Calculated properties

Calculations on Pt2 S2 Se3 Sn1 Te1 (Cm) with rMS-RPBEl (remark: doubtful: it includes the strain energy of another functional's geometry) yield an excess enthalpy over a mechanical mixture of C2/m SnPt2S2Se4 and C2/m SnPt2S2Te4 of -5.445 meV atom⁻¹.